Relaxed structures from a DFT study of B substituting for Si at the coincidence interface of tetragonal MoSi2(110) with O-terminated α-quartz SiO2(0001)

They can include metastable forms and reference structures, such as a clean host or a free molecule. Learned potentials proposed many of the starting structures, and made any amorphous part.

A slab (Mo47O84Si129, net moment 2.6 μB), relaxed in r2SCAN with the first 48 atoms held:
260
Lattice="13.5521 0 0 6.7438 11.755 0 0 0 35.76" pbc="T T F"
Si 11.735 5.017 15.068
Si 16.52 6.663 15.313
Si 7.005 3.799 15.428
Si 12.997 10.16 15.391
Si 10.858 0.272 15.528
Si 2.146 1.629 15.549
O 11.549 3.495 15.582
Si 7.978 8.313 15.636
O 16.354 5.294 16.173
O 13.618 8.91 16.209
O 2.365 0.235 16.319
O 11.591 6.006 16.345
O 16.378 7.924 16.29
O 7.434 2.557 16.372
O 6.739 5.064 16.422
O 17.234 10.795 16.534
O 12.468 11.173 16.567
O 11.331 1.356 16.683
O 1.94 2.75 16.739
O 8.478 7.139 16.692
O 7.2 9.367 16.652
Si 11.523 3.014 17.177
Si 16.282 5.297 17.862
Si 13.972 9.064 17.891
Si 16.12 10.508 17.946
Si 11.7 5.409 17.984
Si 7.162 2.565 18.054
Si 7.144 5.148 18.103
Si 9.457 6.569 18.131
Si 7.121 10.484 18.069
Si 11.685 10.558 18.084
Mo 9.457 11.721 18.245
Si 2.705 2.8 18.276
Mo 13.926 4.008 18.313
Mo 7.139 7.89 18.349
Mo 16.287 7.909 18.286
Mo 18.447 11.67 18.331
Mo 7.171 0.005 18.384
Mo 4.936 3.928 18.43
Mo 9.439 3.941 18.351
Si 13.987 6.564 18.393
Mo 11.673 7.933 18.424
Si 9.317 1.348 18.528
Si 4.974 1.372 18.454
Si 4.962 6.47 18.463
Si 9.544 9.224 18.472
Si 18.451 9.164 18.571
Si 13.327 1.708 18.715
O 4.02 2.939 6.503
O 4.986 1.683 6.691
O 5.432 7.739 6.85
O 13.776 0.624 6.863
O 8.919 5.31 6.887
O 11.011 8.504 6.966
O 15.116 11.377 7.11
O 15.072 5.353 7.187
O 7.625 11.168 7.71
Si 4.433 2.477 7.996
O 8.365 6.203 8.113
O 17.594 9.544 8.066
O 11.45 7.614 8.237
O 15.632 4.368 8.332
Si 5.093 8.264 8.332
Si 9.085 4.776 8.403
O 16.234 9.176 8.429
Si 13.544 0.546 8.461
Si 10.578 8.975 8.453
Si 15.376 10.636 8.485
Si 14.6 5.572 8.723
O 5.465 3.34 8.872
O 3.415 1.7 8.965
O 8.16 3.584 8.965
O 9.074 8.89 8.96
O 12.118 0.212 9.079
O 10.514 4.703 9.113
O 6.394 8.836 9.109
O 13.12 5.207 9.18
O 11.343 10.195 9.184
O 4.345 7.208 9.311
O 14.04 10.125 9.264
O 14.306 1.577 9.436
O 16.225 11.609 9.484
O 15.195 6.768 9.618
Si 6.766 3.546 9.797
Si 7.782 8.753 9.908
Si 11.768 5.09 10.046
Si 2.238 1.772 10.059
Si 12.687 10.22 10.106
Si 10.923 0.046 10.152
Si 16.657 7.013 10.31
O 6.63 4.959 10.57
O 7.83 7.362 10.733
O 6.849 2.326 10.848
O 2.297 3.21 10.775
O 11.477 6.481 10.826
O 7.868 10 10.947
O 10.852 1.417 10.999
O 12.666 11.581 10.988
O 2.45 0.579 11.14
O 11.971 3.877 11.105
O 3.409 5.647 11.137
O 12.58 8.935 11.086
O 17.998 10.538 11.129
O 16.549 8.273 11.332
Si 7.288 6.072 11.529
Si 6.499 1.087 11.808
Si 2.72 4.362 11.815
Si 12.041 7.619 11.83
Si 11.323 2.638 11.919
Si 8.5 11.105 11.93
Si 17.297 9.47 12.123
O 8.596 5.428 12.244
O 14.881 4.821 12.503
O 7.883 0.68 12.561
O 6.134 6.497 12.577
O 13.293 7.01 12.641
O 10.002 3.184 12.689
O 3.8 3.752 12.841
O 10.805 8.069 12.797
O 7.252 11.658 12.806
O 5.364 1.557 12.876
O 12.453 2.072 12.941
O 9.652 10.468 12.881
O 16.198 10.278 13.007
O 18.444 8.816 13.078
Si 9.337 4.507 13.334
Si 14.187 5.937 13.437
Si 15.329 11.478 13.646
Si 13.248 0.924 13.745
Si 4.569 2.668 13.742
Si 5.539 7.471 13.714
Si 10.365 9.304 13.742
O 10.549 5.351 14.017
O 15.357 6.734 14.196
O 8.23 4.089 14.431
O 13.206 5.15 14.447
O 11.713 9.812 14.478
O 14.146 10.862 14.539
O 12.171 0.048 14.615
O 9.581 0.607 14.608
O 4.424 6.691 14.581
O 6.829 7.838 14.638
O 14.325 1.654 14.71
O 3.458 1.943 14.671
O 5.636 3.469 14.653
O 9.278 8.84 14.868
Mo 1.568 1.971 20.504
Si 8.338 3.291 20.515
Si 12.813 3.396 20.531
Si 6.066 4.567 20.541
Si 10.572 4.592 20.458
Si 15.077 4.618 20.502
Si 10.585 7.222 20.544
Si 15.122 7.237 20.526
Si 8.279 8.502 20.544
Si 12.828 8.548 20.522
Si 8.317 11.127 20.502
Si 12.836 11.111 20.515
Si 17.313 11.126 20.495
Si 8.297 0.643 20.619
Si 3.798 0.654 20.558
Mo 6.055 1.976 20.631
Mo 10.598 1.964 20.603
Si 3.816 3.317 20.575
Mo 3.803 5.921 20.621
Mo 8.319 5.916 20.556
Mo 12.839 5.933 20.572
Si 6.076 7.206 20.584
Si 17.301 8.512 20.629
Mo 6.063 9.818 20.628
Mo 10.553 9.838 20.638
Mo 15.091 9.821 20.625
Si 12.836 0.565 20.675
Mo 2.673 0.044 22.839
Mo 11.721 0.029 22.848
Si 4.953 1.335 22.818
Si 9.477 1.343 22.807
Si 13.992 1.353 22.812
Si 2.669 2.64 22.802
Si 7.192 2.631 22.846
Si 11.705 2.645 22.841
Mo 4.932 3.941 22.847
Mo 9.454 3.943 22.821
Mo 13.971 3.938 22.801
Si 7.197 5.251 22.793
Si 11.71 5.261 22.8
Si 16.225 5.257 22.83
Si 4.913 6.548 22.817
Si 9.428 6.547 22.777
Si 13.952 6.565 22.778
Mo 11.698 7.87 22.826
Si 9.443 9.175 22.81
Si 13.965 9.183 22.806
Si 18.482 9.174 22.841
Si 11.7 10.48 22.847
Si 16.198 10.466 22.815
Mo 7.206 0.031 22.873
Mo 7.179 7.861 22.852
Mo 16.218 7.864 22.861
Si 7.176 10.462 22.852
Mo 12.85 5.915 25.048
Si 10.6 7.219 25.049
Si 3.795 0.653 25.081
Si 8.328 0.689 25.139
Si 12.841 0.684 25.066
Mo 1.559 1.994 25.064
Mo 6.063 1.98 25.124
Mo 10.603 2.008 25.114
Si 3.822 3.295 25.141
Si 8.341 3.303 25.082
Si 6.039 4.573 25.092
Si 10.573 4.596 25.086
Si 15.095 4.604 25.069
Mo 3.792 5.893 25.08
Mo 8.316 5.892 25.063
Si 6.04 7.203 25.114
Si 15.092 7.24 25.067
Si 8.3 8.497 25.082
Si 12.817 8.517 25.089
Si 17.375 8.528 25.131
Mo 6.03 9.819 25.111
Mo 10.559 9.815 25.08
Mo 15.079 9.832 25.108
Si 8.293 11.118 25.104
Si 17.353 11.137 25.084
Si 12.82 3.296 25.16
Si 12.836 11.139 25.156
Si 13.928 1.516 27.219
Si 9.392 6.699 27.183
Mo 7.224 0.052 27.35
Mo 11.758 0.098 27.27
Si 2.714 2.426 27.316
Si 7.253 2.66 27.324
Mo 9.514 3.992 27.301
Mo 14.071 3.997 27.28
Si 11.878 5.143 27.257
Si 7.155 5.182 27.277
Si 16.219 5.481 27.336
Si 13.938 6.594 27.331
Mo 7.146 7.775 27.279
Mo 11.661 7.821 27.282
Mo 16.251 7.982 27.267
Si 16.256 10.654 27.284
Mo 9.34 11.711 27.283
Si 4.9 1.167 27.36
Si 9.51 1.419 27.433
Mo 4.928 3.877 27.379
Si 4.907 6.538 27.408
Si 9.454 9.163 27.355
Si 13.922 9.219 27.375
Si 7.163 10.251 27.353
Si 11.614 10.404 27.375
Mo 11.704 2.63 27.835
Mo 18.399 9.169 27.782
Si 2.597 3.928 29.014
Si 0.395 0.099 29.06
Si 10.626 6.017 29.069
Si 5.991 2.079 29.203
Si 8.247 6.059 29.207
Si 15.502 9.5 29.228

A slab (BMo47O84Si128, net moment 1.7 μB), relaxed in r2SCAN with the first 48 atoms held:
260
Lattice="13.5521 0 0 6.7438 11.755 0 0 0 35.76" pbc="T T F"
Si 11.735 5.017 15.068
Si 16.52 6.663 15.313
Si 7.005 3.799 15.428
Si 12.997 10.16 15.391
Si 10.858 0.272 15.528
Si 2.146 1.629 15.549
O 11.549 3.495 15.582
Si 7.978 8.313 15.636
O 16.354 5.294 16.173
O 13.618 8.91 16.209
O 2.365 0.235 16.319
O 11.591 6.006 16.345
O 16.378 7.924 16.29
O 7.434 2.557 16.372
O 6.739 5.064 16.422
O 17.234 10.795 16.534
O 12.468 11.173 16.567
O 11.331 1.356 16.683
O 1.94 2.75 16.739
O 8.478 7.139 16.692
O 7.2 9.367 16.652
Si 11.523 3.014 17.177
Si 16.282 5.297 17.862
Si 13.972 9.064 17.891
Si 16.12 10.508 17.946
Si 11.7 5.409 17.984
Si 7.162 2.565 18.054
Si 7.144 5.148 18.103
Si 9.457 6.569 18.131
Si 7.121 10.484 18.069
Si 11.685 10.558 18.084
Mo 9.457 11.721 18.245
Si 2.705 2.8 18.276
Mo 13.926 4.008 18.313
Mo 7.139 7.89 18.349
Mo 16.287 7.909 18.286
Mo 18.447 11.67 18.331
Mo 7.171 0.005 18.384
Mo 4.936 3.928 18.43
Mo 9.439 3.941 18.351
Si 13.987 6.564 18.393
Mo 11.673 7.933 18.424
Si 9.317 1.348 18.528
Si 4.974 1.372 18.454
Si 4.962 6.47 18.463
Si 9.544 9.224 18.472
Si 18.451 9.164 18.571
Si 13.327 1.708 18.715
O 4.017 2.942 6.504
O 4.984 1.686 6.689
O 5.432 7.737 6.849
O 13.779 0.623 6.863
O 8.921 5.31 6.886
O 11.013 8.504 6.966
O 15.114 11.375 7.112
O 15.075 5.35 7.189
O 7.629 11.169 7.711
Si 4.434 2.479 7.996
O 8.367 6.204 8.111
O 17.596 9.543 8.064
O 11.452 7.614 8.237
O 15.635 4.367 8.336
Si 5.095 8.264 8.331
Si 9.088 4.777 8.403
O 16.237 9.176 8.429
Si 13.547 0.546 8.461
Si 10.58 8.976 8.452
Si 15.377 10.635 8.486
Si 14.603 5.572 8.724
O 5.469 3.342 8.869
O 3.418 1.702 8.967
O 8.163 3.587 8.967
O 9.078 8.891 8.961
O 12.121 0.21 9.08
O 10.517 4.705 9.111
O 6.398 8.836 9.106
O 13.123 5.208 9.181
O 11.347 10.197 9.182
O 4.348 7.209 9.312
O 14.045 10.124 9.268
O 14.309 1.577 9.436
O 16.228 11.61 9.482
O 15.198 6.77 9.617
Si 6.768 3.548 9.797
Si 7.784 8.754 9.907
Si 11.77 5.091 10.047
Si 2.24 1.772 10.06
Si 12.688 10.221 10.106
Si 10.925 0.046 10.151
Si 16.659 7.014 10.31
O 6.63 4.96 10.57
O 7.831 7.363 10.732
O 6.85 2.327 10.847
O 2.297 3.209 10.778
O 11.478 6.482 10.827
O 7.869 10.001 10.946
O 10.855 1.417 10.999
O 12.666 11.583 10.987
O 2.453 0.578 11.14
O 11.971 3.877 11.105
O 3.41 5.646 11.135
O 12.578 8.938 11.088
O 17.999 10.537 11.128
O 16.551 8.272 11.333
Si 7.287 6.074 11.529
Si 6.498 1.089 11.808
Si 2.719 4.363 11.816
Si 12.039 7.621 11.831
Si 11.323 2.638 11.919
Si 8.499 11.106 11.929
Si 17.297 9.47 12.123
O 8.595 5.43 12.246
O 14.878 4.826 12.499
O 7.881 0.682 12.563
O 6.133 6.5 12.575
O 13.291 7.013 12.645
O 10.001 3.185 12.687
O 3.796 3.755 12.846
O 10.802 8.07 12.796
O 7.25 11.661 12.802
O 5.361 1.561 12.873
O 12.451 2.075 12.943
O 9.649 10.47 12.883
O 16.196 10.28 13.004
O 18.443 8.819 13.08
Si 9.336 4.508 13.334
Si 14.186 5.939 13.437
Si 15.329 11.479 13.645
Si 13.248 0.925 13.744
Si 4.567 2.669 13.743
Si 5.538 7.472 13.715
Si 10.364 9.306 13.743
O 10.549 5.351 14.017
O 15.357 6.734 14.197
O 8.23 4.088 14.431
O 13.206 5.15 14.447
O 11.713 9.812 14.478
O 14.146 10.862 14.54
O 12.171 0.048 14.615
O 9.581 0.607 14.608
O 4.424 6.691 14.582
O 6.829 7.838 14.638
O 14.325 1.654 14.709
O 3.458 1.942 14.671
O 5.636 3.469 14.653
O 9.279 8.84 14.87
Mo 1.567 1.972 20.506
Si 8.338 3.29 20.511
Si 12.814 3.398 20.526
Si 6.066 4.566 20.541
Si 10.572 4.592 20.458
Si 15.079 4.619 20.499
Si 10.584 7.221 20.538
Si 15.123 7.238 20.527
Si 8.278 8.501 20.542
Si 12.831 8.549 20.521
Si 8.317 11.127 20.499
Si 12.838 11.111 20.516
Si 17.314 11.124 20.498
Si 8.298 0.642 20.623
Si 3.798 0.654 20.555
Mo 6.056 1.973 20.63
Mo 10.598 1.961 20.605
Si 3.817 3.318 20.573
Mo 3.802 5.924 20.623
Mo 8.316 5.915 20.551
Mo 12.84 5.937 20.573
Si 6.074 7.205 20.584
Si 17.302 8.512 20.633
Mo 6.061 9.819 20.629
Mo 10.554 9.836 20.637
Mo 15.095 9.82 20.635
Si 12.835 0.566 20.677
Mo 2.674 0.044 22.834
Si 4.954 1.332 22.814
Si 9.479 1.341 22.818
Si 13.995 1.355 22.816
Si 2.67 2.643 22.795
Si 7.192 2.628 22.838
Si 11.71 2.647 22.831
Mo 4.933 3.94 22.843
Mo 9.457 3.941 22.81
Mo 13.972 3.945 22.796
Si 7.198 5.251 22.795
Si 11.715 5.264 22.8
Si 16.229 5.259 22.836
Si 4.914 6.55 22.822
Si 9.423 6.542 22.768
Si 13.956 6.567 22.778
Mo 7.175 7.862 22.849
Mo 11.697 7.865 22.823
Si 9.437 9.173 22.805
Si 13.973 9.187 22.819
Si 18.484 9.173 22.847
Si 7.177 10.46 22.847
Si 11.7 10.481 22.843
Si 16.197 10.467 22.834
Mo 7.209 0.028 22.879
Mo 11.727 0.029 22.857
Mo 16.22 7.866 22.876
Si 10.564 4.584 25.047
Si 10.564 7.211 25.037
Si 12.79 8.501 25.045
Si 3.795 0.653 25.065
Si 12.843 0.689 25.077
Mo 1.573 1.991 25.056
Mo 6.062 1.971 25.116
Mo 10.608 2.006 25.105
Si 3.822 3.293 25.142
Si 8.339 3.301 25.061
Si 12.828 3.298 25.128
Si 6.041 4.566 25.09
Si 15.108 4.618 25.051
Mo 3.79 5.892 25.092
Mo 8.308 5.884 25.058
Mo 12.86 5.908 25.067
Si 6.037 7.193 25.119
Si 15.096 7.247 25.103
Si 8.299 8.482 25.083
Si 17.353 8.532 25.149
Mo 6.034 9.816 25.118
Mo 10.546 9.821 25.064
Mo 15.077 9.844 25.134
Si 8.294 11.121 25.099
Si 17.373 11.15 25.1
Si 8.342 0.683 25.16
Si 12.833 11.13 25.171
Si 13.912 1.546 27.182
Mo 14.001 4.005 27.24
Si 11.648 5.272 27.209
Mo 11.637 7.82 27.205
Mo 11.846 0.076 27.337
Si 4.899 1.166 27.317
Si 2.678 2.471 27.346
Si 7.281 2.635 27.263
Mo 9.471 3.991 27.26
Si 7.111 5.196 27.28
Si 9.436 6.572 27.303
Mo 7.144 7.763 27.265
Mo 16.212 8.059 27.314
Si 9.444 9.098 27.336
Si 13.643 9.15 27.296
Mo 9.328 11.727 27.283
Mo 7.244 0.029 27.377
Mo 4.934 3.849 27.39
Si 16.178 5.505 27.35
Si 4.878 6.513 27.448
Si 7.213 10.239 27.362
Si 11.518 10.402 27.394
Si 16.42 10.778 27.377
Si 9.628 1.469 27.454
Si 13.848 6.546 27.51
Mo 18.457 9.129 27.612
Mo 11.785 2.845 28
B 15.085 9.814 28.296
Si 0.49 0.136 29.026
Si 6.01 2.096 29.144
Si 2.657 3.982 29.07
Si 8.357 5.713 29.183
Si 12.815 5.01 29.302

A slab (BMo47O84Si128, net moment 1.7 μB), relaxed in r2SCAN with the first 48 atoms held:
260
Lattice="13.5521 0 0 6.7438 11.755 0 0 0 35.76" pbc="T T F"
Si 11.735 5.017 15.068
Si 16.52 6.663 15.313
Si 7.005 3.799 15.428
Si 12.997 10.16 15.391
Si 10.858 0.272 15.528
Si 2.146 1.629 15.549
O 11.549 3.495 15.582
Si 7.978 8.313 15.636
O 16.354 5.294 16.173
O 13.618 8.91 16.209
O 2.365 0.235 16.319
O 11.591 6.006 16.345
O 16.378 7.924 16.29
O 7.434 2.557 16.372
O 6.739 5.064 16.422
O 17.234 10.795 16.534
O 12.468 11.173 16.567
O 11.331 1.356 16.683
O 1.94 2.75 16.739
O 8.478 7.139 16.692
O 7.2 9.367 16.652
Si 11.523 3.014 17.177
Si 16.282 5.297 17.862
Si 13.972 9.064 17.891
Si 16.12 10.508 17.946
Si 11.7 5.409 17.984
Si 7.162 2.565 18.054
Si 7.144 5.148 18.103
Si 9.457 6.569 18.131
Si 7.121 10.484 18.069
Si 11.685 10.558 18.084
Mo 9.457 11.721 18.245
Si 2.705 2.8 18.276
Mo 13.926 4.008 18.313
Mo 7.139 7.89 18.349
Mo 16.287 7.909 18.286
Mo 18.447 11.67 18.331
Mo 7.171 0.005 18.384
Mo 4.936 3.928 18.43
Mo 9.439 3.941 18.351
Si 13.987 6.564 18.393
Mo 11.673 7.933 18.424
Si 9.317 1.348 18.528
Si 4.974 1.372 18.454
Si 4.962 6.47 18.463
Si 9.544 9.224 18.472
Si 18.451 9.164 18.571
Si 13.327 1.708 18.715
O 4.025 2.936 6.503
O 4.991 1.68 6.695
O 5.431 7.739 6.849
O 13.779 0.619 6.865
O 8.921 5.304 6.889
O 11.011 8.508 6.966
O 15.125 11.381 7.111
O 15.07 5.356 7.186
O 7.625 11.164 7.715
Si 4.432 2.474 7.998
O 8.365 6.197 8.114
O 17.591 9.541 8.067
O 11.447 7.612 8.235
O 15.629 4.368 8.328
Si 5.09 8.26 8.332
Si 9.083 4.769 8.406
O 16.231 9.173 8.426
Si 13.542 0.542 8.462
Si 10.574 8.972 8.454
Si 15.375 10.635 8.484
Si 14.598 5.571 8.722
O 5.46 3.337 8.879
O 3.409 1.696 8.962
O 8.156 3.578 8.966
O 9.069 8.885 8.956
O 12.114 0.207 9.076
O 10.511 4.696 9.118
O 6.389 8.832 9.113
O 13.117 5.205 9.177
O 11.337 10.19 9.192
O 4.34 7.202 9.307
O 14.034 10.126 9.255
O 14.302 1.572 9.44
O 16.222 11.604 9.49
O 15.192 6.766 9.62
Si 6.764 3.544 9.8
Si 7.779 8.753 9.908
Si 11.767 5.09 10.047
Si 2.235 1.77 10.059
Si 12.686 10.218 10.106
Si 10.922 0.046 10.152
Si 16.654 7.012 10.31
O 6.631 4.96 10.568
O 7.829 7.364 10.738
O 2.295 3.212 10.769
O 11.475 6.484 10.822
O 6.846 2.327 10.854
O 7.868 10.003 10.942
O 10.853 1.422 10.993
O 12.667 11.58 10.987
O 2.451 0.581 11.144
O 11.973 3.88 11.11
O 3.406 5.648 11.141
O 12.588 8.934 11.088
O 17.999 10.542 11.133
O 16.55 8.275 11.328
Si 7.288 6.071 11.53
Si 6.501 1.083 11.81
Si 2.724 4.357 11.814
Si 12.045 7.616 11.829
Si 11.325 2.638 11.919
Si 8.501 11.104 11.929
Si 17.298 9.469 12.123
O 8.597 5.426 12.243
O 14.888 4.81 12.514
O 7.888 0.674 12.557
O 6.135 6.492 12.58
O 13.298 6.999 12.632
O 10.003 3.182 12.69
O 3.812 3.741 12.828
O 10.812 8.066 12.799
O 7.254 11.655 12.808
O 5.37 1.547 12.886
O 12.453 2.068 12.94
O 9.653 10.463 12.876
O 16.199 10.273 13.011
O 18.446 8.813 13.075
Si 9.338 4.505 13.334
Si 14.19 5.932 13.438
Si 15.331 11.475 13.646
Si 13.249 0.922 13.745
Si 4.572 2.663 13.742
Si 5.54 7.468 13.715
Si 10.367 9.302 13.741
O 10.549 5.35 14.017
O 15.357 6.735 14.196
O 8.229 4.088 14.43
O 13.206 5.15 14.449
O 11.713 9.812 14.479
O 14.145 10.862 14.539
O 12.171 0.047 14.616
O 9.581 0.606 14.607
O 4.424 6.689 14.582
O 6.829 7.837 14.639
O 14.324 1.653 14.711
O 3.455 1.945 14.668
O 5.636 3.468 14.655
O 9.278 8.838 14.867
Mo 1.567 1.97 20.512
Si 8.337 3.293 20.51
Si 12.816 3.395 20.533
Si 6.065 4.566 20.543
Si 10.571 4.593 20.459
Si 15.077 4.612 20.508
Si 10.585 7.222 20.545
Si 15.119 7.232 20.513
Si 8.279 8.502 20.549
Si 12.827 8.547 20.524
Si 8.318 11.126 20.506
Si 12.834 11.109 20.513
Si 17.315 11.127 20.492
Si 8.294 0.64 20.614
Si 3.795 0.652 20.558
Mo 6.053 1.975 20.63
Mo 10.6 1.963 20.601
Si 3.813 3.313 20.579
Mo 3.802 5.92 20.627
Mo 8.317 5.92 20.557
Mo 12.838 5.932 20.571
Si 6.078 7.207 20.588
Si 17.305 8.509 20.621
Mo 6.065 9.819 20.63
Mo 10.551 9.835 20.641
Mo 15.093 9.816 20.626
Si 12.84 0.567 20.671
Mo 2.669 0.038 22.846
Mo 11.722 0.031 22.846
Si 4.949 1.33 22.815
Si 9.469 1.359 22.785
Si 13.993 1.353 22.826
Si 2.663 2.631 22.832
Si 7.185 2.634 22.837
Si 11.71 2.653 22.842
Mo 4.931 3.935 22.848
Mo 9.453 3.949 22.816
Mo 13.969 3.939 22.812
Si 16.223 5.238 22.842
Si 7.203 5.254 22.799
Si 11.715 5.263 22.795
Si 4.927 6.532 22.817
Si 9.425 6.552 22.78
Si 13.948 6.557 22.77
Mo 11.706 7.864 22.832
Mo 16.224 7.854 22.847
Si 9.439 9.172 22.821
Si 13.972 9.18 22.82
Si 18.495 9.18 22.824
Si 11.701 10.477 22.844
Si 16.196 10.465 22.798
Mo 7.207 0.031 22.863
Mo 7.175 7.864 22.869
Si 7.171 10.463 22.877
Si 10.557 4.617 25.047
Si 15.1 7.215 25.032
Si 17.392 8.362 24.98
Si 17.285 11.32 24.969
Si 3.787 0.642 25.082
Si 8.306 0.699 25.141
Si 12.865 0.709 25.099
Mo 1.544 1.983 25.091
Mo 6.056 1.98 25.113
Mo 10.595 2.047 25.111
Si 8.326 3.314 25.067
Si 6.032 4.566 25.087
Si 15.078 4.577 25.125
Mo 3.795 5.867 25.091
Mo 8.313 5.905 25.073
Mo 12.857 5.922 25.076
Si 10.596 7.231 25.061
Si 8.292 8.503 25.138
Si 12.83 8.529 25.094
Mo 5.995 9.807 25.127
Mo 10.569 9.807 25.068
Mo 15.114 9.855 25.087
Si 8.285 11.104 25.11
Si 12.85 11.126 25.149
Si 3.806 3.27 25.165
Si 12.833 3.3 25.197
Si 6.078 7.197 25.17
B 17.34 9.871 26.326
Si 11.651 5.209 27.217
Mo 16.248 7.964 27.169
Mo 9.387 11.69 27.231
Mo 7.22 0.073 27.331
Mo 11.706 0.07 27.25
Si 4.892 1.173 27.333
Si 7.241 2.659 27.291
Mo 9.442 4.005 27.286
Si 7.106 5.194 27.26
Si 9.505 6.609 27.262
Si 14.029 6.673 27.293
Mo 11.753 7.811 27.285
Si 13.98 1.301 27.444
Si 9.478 1.401 27.421
Si 2.632 2.416 27.4
Mo 4.924 3.875 27.388
Mo 13.943 4.008 27.371
Si 16.25 5.46 27.373
Si 4.898 6.586 27.441
Mo 7.215 7.762 27.376
Si 9.506 9.146 27.35
Si 13.995 9.246 27.355
Si 7.138 10.376 27.408
Si 11.658 10.393 27.361
Mo 11.736 2.622 27.692
Mo 18.495 9.199 28.044
Si 16.059 10.476 28.001
Si 2.678 3.957 29.099
Si 8.341 5.83 29.131
Si 12.779 5.889 29.145
Si 5.995 2.084 29.169
Si 17.905 10.928 29.602
